Simulation summary

According to PBEsol, Sr₂Mg₂ZnAg₃Si₄ (space group Cm, #8) has an average distance between Ag and its 7 nearest neighbours of 2.708 angstrom and an average distance between Zn and its 7 nearest neighbours of 2.740 angstrom.